r²SCAN+U gives silver nickel fluoride (Ag3NiF6) (space group P21/c) an opposite-spin valence band edge below the VBM of 0.01 eV and a spin splitting between the conduction band edges of 1.83 eV. r2SCAN meta-GGA gives magnesium manganese chromium selenide (MgMnCr4Se8) (space group F-43m) an opposite-spin valence band edge below the VBM of 0.58 eV and a spin splitting between the conduction band edges of 0.65 eV. r²SCAN+U predicts that V3Ba2HP6O22 (space group P-1) has an opposite-spin valence band edge below the VBM of 1.85 eV and a spin splitting between the conduction band edges of 1.28 eV. r²SCAN+U predicts that lead plutonium fluoride (PbPuF6) (space group R-3m) has an opposite-spin valence band edge below the VBM of 0.83 eV and a spin splitting between the conduction band edges of 1.01 eV. r2SCAN meta-GGA predicts that K3Na3Nb8O35P5 (space group R32) has an opposite-spin valence band edge below the VBM of 3.17 eV and a spin splitting between the conduction band edges of 0.10 eV. r²SCAN+rVV10 predicts that Cs4Y3USe8 (space group R-3m) has an opposite-spin valence band edge below the VBM of 2.08 eV and a spin splitting between the conduction band edges of 0.11 eV. r²SCAN+U+rVV10 gives CsCrN6H18Cl4O8 (space group R-3) an opposite-spin valence band edge below the VBM of 0.19 eV and a spin splitting between the conduction band edges of 0.28 eV. r²SCAN+U gives strontium copper magnesium oxide (SrCuMg30O32) (space group P4/mmm) an opposite-spin valence band edge below the VBM of 0.35 eV and a spin splitting between the conduction band edges of 2.71 eV. r²SCAN+rVV10 predicts that sodium neptunium chloride (NaNpCl6) (space group C2/m) has an opposite-spin valence band edge below the VBM of 0.89 eV and a spin splitting between the conduction band edges of 0.75 eV. r²SCAN+U+rVV10 predicts that cesium vanadium bromide (Cs2VBr5) (space group I4mm) has an opposite-spin valence band edge below the VBM of 0.52 eV and a spin splitting between the conduction band edges of 1.22 eV. r²SCAN+rVV10 gives Na3AcNp2Te6 (space group C2/m) an opposite-spin valence band edge below the VBM of 0.96 eV and a spin splitting between the conduction band edges of 0.35 eV. r²SCAN+U predicts that PbNp(PO4)2 (space group R-3) has an opposite-spin valence band edge below the VBM of 0.64 eV and a spin splitting between the conduction band edges of 0.53 eV. r²SCAN+U gives Cr3SbP4O16 (space group Pm) an opposite-spin valence band edge below the VBM of 0.10 eV and a spin splitting between the conduction band edges of 1.36 eV. r²SCAN+U predicts that MnCrTiP3O12 (space group R3c) has an opposite-spin valence band edge below the VBM of 0.33 eV and a spin splitting between the conduction band edges of 0.01 eV. r²SCAN+U predicts that CaNi2F6 (space group P-31m) has an opposite-spin valence band edge below the VBM of 0.01 eV and a spin splitting between the conduction band edges of 0.55 eV. r²SCAN+U predicts that CsRb2NpCl6 (space group P21/c) has an opposite-spin valence band edge below the VBM of 2.36 eV and a spin splitting between the conduction band edges of 0.60 eV. r²SCAN+rVV10 gives cesium magnesium plutonium selenide (Cs2MgPu2Se6) (space group C2/m) an opposite-spin valence band edge below the VBM of 0.49 eV and a spin splitting between the conduction band edges of 1.40 eV. r²SCAN+U predicts that NaInNpCl6 (space group P-31c) has an opposite-spin valence band edge below the VBM of 0.07 eV and a spin splitting between the conduction band edges of 0.70 eV. r²SCAN+U+rVV10 predicts that VO(H2PO2)2·H2O (space group C2/c) has an opposite-spin valence band edge below the VBM of 1.54 eV and a spin splitting between the conduction band edges of 0.75 eV. r²SCAN+U gives CrV(P2O7)2 (space group P1) an opposite-spin valence band edge below the VBM of 0.97 eV and a spin splitting between the conduction band edges of 0.11 eV. r²SCAN+rVV10 gives C5H11CoNO7S (space group P21) an opposite-spin valence band edge below the VBM of 0.37 eV and a spin splitting between the conduction band edges of 1.29 eV. r2SCAN meta-GGA gives americium molybdenum oxide (AmMoO5) (space group P21/c) an opposite-spin valence band edge below the VBM of 0.95 eV and a spin splitting between the conduction band edges of 2.02 eV. r²SCAN+rVV10 predicts that barium mercury protactinium chloride (BaHgPaCl6) (space group P-31c) has an opposite-spin valence band edge below the VBM of 0.94 eV and a spin splitting between the conduction band edges of 0.39 eV. r²SCAN+U gives KFeGaF6 (space group C2/c) an opposite-spin valence band edge below the VBM of 1.92 eV and a spin splitting between the conduction band edges of 0.12 eV.